Simulation summary

| crystal | space group | theory | G [GPa] | Young's modulus (Y) [GPa] |
|---|---|---|---|---|
| Ba$_{4}$Cu$_{3}$O$_{6}$Se | Im-3m | r2SCAN+U | 50 | 129 |
| BaYCuTe$_{3}$ | Cmcm | r2SCAN+rVV10 | 21 | 55 |
| RbBiTe2 | R-3m | r2SCAN | 16 | 40 |
| CaCoN | P4/mmm | r2SCAN | 61 | 153 |
| KCu4As2 | R-3m | r2SCAN | 22 | 59 |
| GaAl2Se3 | P-31m | r2SCAN+rVV10 | 18 | 44 |
| Zr$_{3}$PdBi$_{7}$ | Pnma | r2SCAN | 40 | 104 |
| CsHf$_{6}$Zr$_{3}$N$_{12}$ | C2/m | r2SCAN | 37 | 97 |
| Cs$_{2}$NaAcH$_{6}$ | Fm-3m | r2SCAN | 10 | 25 |
| SrV$_{3}$O$_{9}$ | C222$_{1}$ | r2SCAN | 11 | 30 |
| V$_{4}$Re | I4/m | r2SCAN | 67 | 183 |
| Hf$_{3}$WC$_{4}$ | R-3m | r2SCAN | 210 | 505 |